We ran r²SCAN on the complex formed by tungsten-site niobium and a tungsten vacancy defect in 2H-S<sub>2</sub>W and found that its binding energy (positive if they attract) (Nb_W(-1) + v_W(0) → Nb_W–v_W(-1)) is 0.21 eV and its binding energy (positive if they attract) (Nb_W(-1) + v_W(-1) → Nb_W–v_W(-2)) is -0.21 eV.

When the complex formed by an oxygen vacancy defect and hydrogen in an interstitial position in monoclinic ordered Hf<sub>0.5</sub>Zr<sub>0.5</sub>O<sub>2</sub> (Pc) (chemically ordered alloy) is calculated with HSE (remark: shallow levels aren't counted), the highest stable charge is 3 e and the lowest stable charge is -3 e.

When selenium-site fluorine in orthorhombic AsGeSe (Pnna) is calculated with HSE, the transition level above valence band (+1/0) is 1.29 eV, the transition level below conduction band (+1/0) is 1.03 eV, the transition level above valence band (0/-1) is 1.38 eV and the transition level below conduction band (0/-1) is 0.94 eV.

We ran r²SCAN on a (0001)-oriented rhombohedral Al<sub>4</sub>C<sub>5</sub>Hf<sub>2</sub> surface (R-3m) (Al-terminated, with C beneath) and found that its tensile surface stress averaged over directions is 2.5 N/m.

When a (011)-oriented monoclinic GeNa<sub>3</sub>Te<sub>3</sub> surface (P2<sub>1</sub>/c) (Na-terminated, with Na beneath, from the bulk band edges) is calculated with r2SCAN+rVV10, the ionization energy is 4.24 eV.

When a barium-on-lanthanum antisite defect in monoclinic Ba<sub>2</sub>LaO<sub>6</sub>Ta (P2<sub>1</sub>/c) is calculated with HSE, the transition level above valence band (+1/-1) is 1.02 eV and the transition level below conduction band (+1/-1) is 4.07 eV.

When a (110)-oriented tetragonal As<sub>4</sub>CdGeIn<sub>2</sub> surface (I-42m) (CdGeAs<sub>2</sub>-terminated, with As beneath, from the bulk band edges) is calculated with r2SCAN+rVV10, the electron affinity is 5.00 eV.

We ran r²SCAN on a neutral Cu vacancy in CuTe2 (Pa-3) (Cu-rich) and found that its formation energy is 0.57 eV.

When the (11-1) surface of SnGe2O6 (C2/c) (ending in O over Ge) is calculated with r²SCAN, the filled surface states above valence top is 0.85 eV and the tensile surface stress averaged over directions is -0.5 N/m.

When a (101)-oriented tetragonal MgSc<sub>2</sub>Zr surface (P4/mmm) (Sc-terminated, with Mg beneath and, on the other side, Zr-terminated, with Sc beneath) is calculated with r²SCAN, the mean surface energy is 1.38 J/m² and the mean tensile surface stress averaged over directions is 1.1 N/m.

We ran r2SCAN+rVV10 on P in dilute solid solution in orthorhombic Cu<sub>2</sub>GeTe<sub>3</sub> (Imm2) (remark: it replaces Te) and found that its heat of solution at saturation is 0.09 eV and its change of volume is -21.6 Å³ per solute atom.

When a magnesium vacancy defect in trigonal ordered Mg<sub>0.5</sub>Zn<sub>0.5</sub>Se (P3m1) is calculated with HSE, the transition level above valence band (-1/-2) is 1.19 eV and the transition level below conduction band (-1/-2) is 1.59 eV.

When hydrogen in an interstitial position in C40 CrSi<sub>2</sub> is calculated with HSE, the transition level above valence band (+1/0) is 0.88 eV and the transition level below conduction band (+1/0) is 0.49 eV.

When oxygen-site fluorine in anatase O<sub>2</sub>Ti (I4<sub>1</sub>/amd) (growth conditions giving the lowest defect formation energy) is calculated with r2SCAN with HSE06 band edges, the formation energy with Fermi level in mid gap is -1.65 eV.

We ran r2SCAN+rVV10 with HSE06 band edges on interstitial Te in Cd3BeTe4 (I-42m) (in the growth that favours it most) and found that its formation energy with Fermi level at valence band top (charge +2) is 1.75 eV, its formation energy with Fermi level at valence band top (charge +1) is 1.48 eV, its formation energy with Fermi level at valence band top (charge 0) is 1.80 eV, its formation energy with Fermi level at valence band top (charge -1) is 4.23 eV and its formation energy with Fermi level at valence band top (charge -2) is 6.17 eV.

When F on O's site in BaSO4 (Pnma) (site 4c at 0.19 0.25 0.55, in the growth that favours it most) is calculated with r2SCAN with HSE06 band edges, the formation energy with Fermi level at valence band top (charge +1) is -2.19 eV, the formation energy with Fermi level at valence band top (charge 0) is 0.95 eV and the formation energy with Fermi level at valence band top (charge -1) is 4.52 eV.

When a neutral tantalum vacancy defect in orthorhombic STa<sub>2</sub> (Pbcm) (8e (0.1, 0.6, 0.59), Ta-rich environment) is calculated with r²SCAN, the formation energy is 2.62 eV.

We ran r2SCAN+rVV10 on a (100)-oriented tetragonal Cl<sub>4</sub>STl<sub>6</sub> surface (P4/mnc) (terminated by half a plane of Tl<sub>2</sub>S, with Tl beneath) and found that its tensile surface stress averaged over directions is 0.3 N/m.

When orthorhombic La<sub>6</sub>Ni<sub>2</sub>Pd (Immm) is calculated with r²SCAN, the theoretical band gap is 0.00 eV.

We ran r²SCAN on the (210) surface of Sr6HfO8 (Fm-3m) (ending in O over Sr2HfO2, from the bulk band edges) and found that its electron affinity is 0.77 eV.

We ran r²SCAN on a neutral zirconium vacancy defect in rock-salt NZr (Fm-3m) (in the zirconium-rich limit) and found that its formation energy is 2.55 eV.

When a neodymium-on-titanium antisite defect in tetragonal Nd<sub>2</sub>O<sub>5</sub>S<sub>2</sub>Ti<sub>2</sub> (I4/mmm) (growth conditions giving the lowest defect formation energy) is calculated with r2SCAN with HSE06 band edges, the formation energy with Fermi level in mid gap is 1.41 eV.

When interstitial Cu in B-Ta2O5 (C2/c) is calculated with r2SCAN with HSE06 band edges (remark: further charges may be stable), the unpaired electrons (charge +3) is 2, the unpaired electrons (charge +2) is 1 and the unpaired electrons (charge +1) is 0.00.

We ran r2SCAN with HSE06 band edges on hafnium-site tantalum in monoclinic HfO<sub>2</sub> (P2<sub>1</sub>/c) and found that its emission width at 300 K (hole capture at charge 0) is 0.63 eV.

We ran r²SCAN on a (010)-oriented orthorhombic CuNiS<sub>2</sub> surface (Cmc2<sub>1</sub>) (S-terminated, with Ni beneath) and found that its work function is 6.06 eV.

When the (11-1) surface of SrVO3 (P21/m) (ending in O over 2 O, from the bulk band edges) is calculated with r2SCAN+U, the electron affinity is 3.08 eV.

We ran r²SCAN on a (001)-oriented tetragonal GaPPt<sub>5</sub> surface (P4/mmm) (terminated by half a plane of P, with 2 Pt beneath) and found that its surface energy is 1.41 J/m².

We ran DD-RSH-CAM on oxygen-site nitrogen in rhombohedral Ba<sub>2</sub>NdO<sub>6</sub>Sb (R-3) (remark: further charges may be stable; 4f levels left out) and found that its transition level above valence band (0/-1) is 3.39 eV and its transition level below conduction band (0/-1) is 3.74 eV.

When oxygen-site nitrogen in rhombohedral AlB<sub>6</sub>O<sub>18</sub>ScSr<sub>6</sub> (R-3) (18f position, fractional coordinates 0.03, 0.88, 0.14, synthesis conditions most favouring the defect) is calculated with r2SCAN with HSE06 band edges, the formation energy with Fermi level in mid gap is 1.76 eV.

When a chemically disordered alloy of Mg(Ta<sub>x</sub>Bi<sub>1−x</sub>)<sub>2</sub>O<sub>6</sub> (x = 0.107) (P4<sub>2</sub>/mnm) is calculated with r²SCAN, the mixing energy is 6.5 meV/atom, the interaction parameter is 0.306 eV per shared site, the density is 7.81 g/cm³ and the volume above Vegard's law is 0.1 %.

When a chemically disordered alloy of YV<sub>x</sub>Co<sub>1−x</sub>O<sub>3</sub> (x = 0.75) (Pnma) is calculated with HSE, the theoretical band gap is 1.75 eV.

When Al on Si's site next to Se on Si's site in diamond cubic Si (Fd-3m) is calculated with HSE, the net spin moment (charge +1) is 0 μB and the net spin moment (charge 0) is 1 μB.